With SevenNet-l3i5 (machine-learned potential), we obtain for the (110) surface of ZrSiO4 [I41/amd] (9.4 Å film) a surface energy of 1.14 J/m2.
Calculations on a (10-10)-oriented Fe2P-type barium chloride surface (20.8 Å film) with DFT (PBEsol) yield a surface energy of 0.29 J/m2.
With EAM (force field), we obtain for the (10-11) surface of Fe4Co [R-3m] (8.3 Å film) a surface energy of 1.67 J/m2.
Calculations on a (010)-oriented ScIn2AlN4 surface [#8] (6.8 Å film) with PET-OMAD-S+D3(BJ) (machine-learned potential) yield a surface energy of 1.92 J/m2.
Calculations on a (001)-oriented IrCoGeSi surface [#4] (14.1 Å film) with SevenNet-0 (machine-learned potential) yield a surface energy of 0.97 J/m2.
With PET-OMAD-S (machine-learned potential), we obtain for a (11-20)-oriented MgZnS2 surface [#160] (5.8 Å film) a surface energy of 0.57 J/m2.
With DFT (PBE), we obtain for a (10-10)-oriented stage-1 LiC6 surface (3.7 Å film) a surface energy of 3.48 J/m2.
With DFT (PBE), we obtain for a (11-20)-oriented ZnHg2S2Se surface [#156] (4.2 Å film) a surface energy of 0.11 J/m2.